DFT results

- monoclinic BaAs2P (C2/m): G₀W₀@r²SCAN (with r²SCAN's spin-orbit coupling added) calculated direct bandgap Eg,dir (G0W0 with SOC) 1.64 eV, calculated G0W0+SOC direct–fundamental gap difference 0.50 eV
- monoclinic Fe5Co4Ge(510) surface (C2/m): r²SCAN γ_surf 2.4 J m⁻²
- monoclinic Rb2HfSe3 (C2/c): r²SCAN+rVV10 static dielectric constant for point-charge screening 8.9
- orthorhombic HgInAlO4 (Imma): r²SCAN density 7.83 g/cc, energy above the convex hull of competing phases 78 meV atom⁻¹, cohesive energy 4.43 eV atom⁻¹
- Ag2In2SeS3 (C2): HSE06 calculated minimum direct energy gap 1.35 eV
- monoclinic LaBiOS2: r²SCAN+rVV10 enthalpy of formation -2.0 eV atom⁻¹
- V4Ni5 (I4/mmm): r²SCAN elongation of the Wulff polyhedron 1, Wulff shape flatness 1.04, weighted surface energy of the Wulff shape 2.385 J m⁻², E_form (5 nm NP) 0.100 eV atom⁻¹
- orthorhombic CaAgAsO4 (Cmcm): r²SCAN modulus of elasticity in shear 38 GPa, E-modulus 101 GPa
- orthorhombic Ti3GeO8 (C222): r²SCAN+rVV10 net magnetization 0.0 μ_B/atom
- hexagonal Co3Pd (P63/mmc), dilute-limit Y incorporation: r²SCAN solution energy of Y 0.78 eV, ΔH_sol(Y) at saturation 4.20 eV, Y-induced volume change per dopant atom 15.5 Å3
- rhombohedral platinum diselenide (R-3m): r²SCAN enthalpy of formation -0.5 eV atom⁻¹
- orthorhombic Fe3Al2Si4(011) surface (Cmcm), no spin: r²SCAN γ_surf 2.0 J m⁻²
- orthorhombic Zr4N (Cmce), point defect Ni_i: r²SCAN interstitial nickel binding energy -0.73 eV, partial atomic volume of a single added Ni atom 14.2 Å3, change in total magnetic moment of the cell on adding one Ni atom 0.00 μ_B
- monoclinic CaLaCrVO6 (Pc): r²SCAN+U net magnetization 0.0 μ_B/atom
- monoclinic Sr2Zr3O8 (C2/m): r²SCAN modulus of elasticity in shear 49 GPa, E-modulus 129 GPa
- tetragonal barium titanate(210) surface (P4mm): r²SCAN E_ads(H) on an anion 0.10 eV